Calculated properties

compound  space group  functional  result  measured
MoCu5  P4/mmm  r2SCAN  DOS at EF 0.43 per eV per atom  -
tetragonal NbNaO3  No. 127  r²SCAN with spin–orbit coupling  r2SCAN gap with SOC 2.07 eV  NbNaO3 (Pbcm): band gap = 3.4 eV (approximate typical value)
rhombohedral In2MgBiO6  No. 146  r2SCAN  In 5p PDOS per atom integrated over occupied states 0.7; mean energy of the filled indium 5p states measured from the valence band edge -4.08 eV; O 2p PDOS per atom integrated over occupied states 5.0; mean energy of the filled oxygen 2p states measured from the valence band edge -3.14 eV  -
Mo3Ni2N  P4132  r2SCAN  Mo 4d PDOS per atom integrated over occupied states 5.0; centre of gravity of the occupied Mo 4d states with respect to the Fermi energy -3.06 eV; Ni 3d PDOS per atom integrated over occupied states 8.8; centre of gravity of the occupied Ni 3d states with respect to the Fermi energy -2.01 eV; N 2p PDOS per atom integrated over occupied states 4.0; centre of gravity of the occupied N 2p states with respect to the Fermi energy -6.61 eV  -
tetragonal Al3ZnCo2  No. 123  r2SCAN  lightness in the CIE L*a*b* color space 79; CIELAB a* (+ red, − green) -1; CIELAB b* 4; CIE 1976 a,b chroma 4  -
NiPdSi2  P21/m  r2SCAN  elastic stiffness constant C44 78.3 GPa; elastic stiffness constant C55 119 GPa; elastic stiffness constant C66 102 GPa; elastic stiffness constant C15 -4.4 GPa; elastic stiffness constant C25 -3.7 GPa; elastic stiffness constant C35 -2.3 GPa  -
hexagonal AlAg2Mg3Y3  No. 189  r2SCAN  Mg–Al nearest-neighbor distance 2.82 angstrom; Mg–Ag nearest-neighbor distance 2.95 angstrom; Y–Ag nearest-neighbor distance 3.12 angstrom  -
monoclinic Pd6BAs2  No. 14  r2SCAN  As 4p PDOS per atom integrated over occupied states 3.4; centre of gravity of the occupied As 4p states with respect to the Fermi energy -4.69 eV  -
cubic Ni4Cu3YO12  No. 204  r²SCAN+U  lightness in the CIE L*a*b* color space 60; CIELAB a* (+ red, − green) 9; CIELAB b* 0.00; CIE 1976 a,b chroma 9  -
orthorhombic MnKRb2O4  No. 44  r²SCAN+U  heat of formation -1.74 eV/atom  -
monoclinic Tl2Ba4O9C  No. 8  r2SCAN  C–O nearest-neighbor distance 1.29 angstrom; Tl–O nearest-neighbor distance 2.08 angstrom; Ba–O nearest-neighbor distance 2.67 angstrom  -
triclinic C4H10TeS2Br4  No. 1  r²SCAN+rVV10  C–H nearest-neighbor distance 1.09 angstrom; C–S nearest-neighbor distance 1.80 angstrom; Te–Br nearest-neighbor distance 2.64 angstrom  -
tetragonal Co2DyGe2  No. 139  r2SCAN  Ge 4p PDOS per atom integrated over occupied states 3.1; centre of gravity of the occupied Ge 4p states with respect to the Fermi energy -3.62 eV  -
tetragonal Zr3Ge  No. 82  r2SCAN  elastic stiffness constant C16 2.7 GPa  -
hexagonal BiIn2Pd6  No. 189  r2SCAN  DOS at EF 0.36 per eV per atom  -
Hf2RhPt9  P4/mmm  r2SCAN  Fermi-level DOS including spin-orbit effects 0.74 per eV per atom; atomisation energy per atom including spin-orbit effects 6.03 eV/atom  -